HSE06-D3(BJ)//r2SCAN+rVV10 gives the reaction Ru(acac)3 → Ru(acac)2* + acac* (Ru(acac)3 = tris(acetylacetonato)ruthenium) on amorphous HfO2 with 6.7 OH per nm² (2.39 nm² cell) (remark: r2SCAN+rVV10 missed its lab check on barriers; a higher saddle may lie on the way; a lower path may exist; one patch of a glass that a learned potential made; the saddle covers only part of the step) a barrier height measured from the adsorbed state of 1.95 eV and a transition-state energy relative to the separated reactants of 0.10 eV.